First-principles data

CsLiSnCl6 [P312] was studied in OFR2, where its volume per atom equals 30.8 Å3/atom.

Within HSE06, tetragonal Pt$_{8}$NiPd [P4/m, #83] (remark: doubtful) is found to have a volume per atom of 15.0 Å3/atom.